Calculated properties

When AlIn4P2Sb3 [Cm] is calculated with rSCAN (remark: doubtful: it includes the strain energy of another functional's geometry), the mixing energy relative to In5P2Sb3 and Al5P2Sb3 in the Imm2 structure is 13.23 meV per atom.